Formula	Space group	Method	Formation enthalpy [eV atom⁻¹]
Cs2PbZn2Se4	C2/m	r²SCAN+rVV10	-1.0
monoclinic BiCrSe3	#11	r²SCAN+rVV10	-0.6
tetragonal YNi4Pt8	#139	r²SCAN	-0.4
monoclinic PdInBi3	#12	r²SCAN+rVV10	-0.1